Simulation summary

the isolated neutral Mn–I diatomic system (lowest potential curve found, separated-atom asymptote set to zero) was studied in scalar-relativistic CCSD(T) (remark: not checked against measurements), where its pair interaction energy at an interatomic distance of 0.5 Å equals 2072.1 eV, its pair interaction energy at an interatomic distance of 0.6 Å equals 1118.3 eV, its pair interaction energy at an interatomic distance of 0.7 Å equals 656.3 eV, its pair interaction energy at an interatomic distance of 0.8 Å equals 410.9 eV, its pair interaction energy at an interatomic distance of 0.9 Å equals 266.5 eV and its pair interaction energy at an interatomic distance of 1 Å equals 174.1 eV. Within scalar-relativistic MP2, the isolated neutral Cl–Ga diatomic system (lowest potential curve found, separated-atom asymptote set to zero) (remark: not checked against measurements) is found to have a pair interaction energy at an interatomic distance of 0.5 Å of 1030.0 eV, a pair interaction energy at an interatomic distance of 0.6 Å of 562.0 eV, a pair interaction energy at an interatomic distance of 0.7 Å of 315.7 eV, a pair interaction energy at an interatomic distance of 0.8 Å of 189.1 eV, a pair interaction energy at an interatomic distance of 0.9 Å of 119.4 eV and a pair interaction energy at an interatomic distance of 1 Å of 77.35 eV. Within scalar-relativistic CCSD(T), an isolated pair of neutral W and Bi atoms (lowest electronic state found, relative to the separate atoms) (remark: not checked against measurements; lacks spin-orbit coupling, which matters here) is found to have a pair interaction energy at an interatomic distance of 2.2 Å of -0.933 eV and a pair interaction energy at an interatomic distance of 2.4 Å of -2.133 eV. Within scalar-relativistic Hartree-Fock, the isolated neutral O–Ta diatomic system (lowest potential curve found, separated-atom asymptote set to zero) (remark: not checked against measurements; lacks spin-orbit coupling, which matters here) is found to have a pair interaction energy at an interatomic distance of 1.4 Å of -0.274 eV and a pair interaction energy at an interatomic distance of 1.5 Å of -2.781 eV. the isolated neutral La–Ta diatomic system (lowest potential curve found, separated-atom asymptote set to zero) was studied in scalar-relativistic Hartree-Fock (remark: not checked against measurements; lacks spin-orbit coupling, which matters here), where its pair interaction energy at an interatomic distance of 1.8 Å equals 10.34 eV, its pair interaction energy at an interatomic distance of 2 Å equals 3.812 eV and its pair interaction energy at an interatomic distance of 2.2 Å equals 1.410 eV. Within scalar-relativistic PBE0, the isolated neutral K–V diatomic system (lowest potential curve found, separated-atom asymptote set to zero) (remark: not checked against measurements) is found to have a pair interaction energy at an interatomic distance of 1.1 Å of 52.49 eV, a pair interaction energy at an interatomic distance of 1.2 Å of 35.46 eV, a pair interaction energy at an interatomic distance of 1.3 Å of 24.02 eV, a pair interaction energy at an interatomic distance of 1.4 Å of 16.19 eV, a pair interaction energy at an interatomic distance of 1.5 Å of 10.86 eV and a pair interaction energy at an interatomic distance of 1.6 Å of 7.283 eV. an isolated pair of neutral Fe and Cs atoms (lowest electronic state found, relative to the separate atoms) was studied in scalar-relativistic ωB97M-V (remark: not checked against measurements), where its pair interaction energy at an interatomic distance of 2.2 Å equals 1.040 eV, its pair interaction energy at an interatomic distance of 2.4 Å equals 0.292 eV and its pair interaction energy at an interatomic distance of 2.6 Å equals -0.122 eV. the isolated neutral Ne–Ba diatomic system (lowest potential curve found, separated-atom asymptote set to zero) was studied in scalar-relativistic MP2 (remark: not checked against measurements), where its pair interaction energy at an interatomic distance of 0.2 Å equals 9823.7 eV, its pair interaction energy at an interatomic distance of 0.25 Å equals 6050.5 eV, its pair interaction energy at an interatomic distance of 0.3 Å equals 4019.1 eV, its pair interaction energy at an interatomic distance of 0.4 Å equals 1985.4 eV, its pair interaction energy at an interatomic distance of 0.45 Å equals 1434.7 eV and its pair interaction energy at an interatomic distance of 0.5 Å equals 1062.4 eV.